Computed values

La₂MnCrO₆ [No. 2] by r2SCAN+U => electron effective mass at 9° from [11̄0] 0.62 mₑ, electron effective mass along a direction 9° from the reciprocal axis c* 0.66 mₑ
K₃ErBi₂S₆ [No. 12] by r2SCAN+rVV10 shifted to the HSE06 gap => RI (λ = 589 nm, ⊥ ab plane) 2.54, refractive index na at 589 nm 2.84, refractive index nb at 589 nm 2.84